Calculated properties

Calculations on ordered Mg0.5Zn0.5Se0.25Te0.75 (P-4m2) with HSE06 yield a calculated VBM–CBM gap of 2.53 eV. With HSEsol, we obtain for Pt5Ga (P-1) a calculated VBM–CBM gap of 0.00 eV. Calculations on ordered GaP0.4As0.4Sb0.2 (Imm2) with HSE06 yield a calculated VBM–CBM gap of 1.31 eV. Calculations on AlFe2Zr2 (Immm) with HSE06 yield a calculated VBM–CBM gap of 0.00 eV.